PbTiAs2O8 in P-3, on the lattice of BaTiAs2O8 / DD-RSH-CAM / calculated band gap 5.79 eV
magnesium oxide in Pm-3m, no. 221 / WC / mean electron mass 0.27 electron masses
Sc4NiIn3 in P4/mmm, no. 123, ferromagnetic order / GGA-PBEsol / volume 19.9 Å³ per atom
Pt2NiCu3 in C2/m, no. 12 / r2SCAN+rVV10 / volume 12.6 Å³ per atom
Pd3Pt2Ni3 in R3m, no. 160, alternating spin-up and spin-down (11-20) planes / GGA-PBEsol / density 13.83 g/cm³ / mean distance to the nearest neighbour 2.589 Å
HgS in I-4m2 / r²SCAN / bulk modulus 59 GPa [expt.: HgS (phase not stated): bulk modulus = 68.6 GPa]
Mn2FeAl3 in P4/mmm, no. 123 / r²SCAN / net moment 0.01 μB per atom
Ni5In2 in Cccm, +3% biaxial strain in the (001) plane / GGA-PBEsol / calculated band gap 0.00 eV
LaCmBr3Cl3 in P-6, no. 174 / r²SCAN / net moment 0.88 μB per atom
FeCu3Ni3 in I4mm / r²SCAN / lowest optical phonon at the zone centre (negative if imaginary) 86.29 cm⁻¹
SrAsH in R3m, no. 160, biaxially strained by -0.75% in the (0001) plane / HSE / calculated band gap 1.30 eV
Cs2MgH4 in I4/mmm, no. 139 / LDA / calculated smallest direct gap 3.001 eV